Calculated properties

Crystal; Symmetry; Case; Theory; Volume [Å³/atom]
Al₅Hf; Cmmm, #65; under uniaxial strain of -1% in the [001] direction; TPSS; 16.7
MgSr₅S₆; C2/m, #12; -; PBEsol; 25.1
Pd₄Sr₄Sb₃As; Imm2, #44; -; r²SCAN+rVV10; 26.1
ordered CdSe₀.₂₅Te₀.₇₅; P3m1, #156; -; Stillinger-Weber (force field); 32.3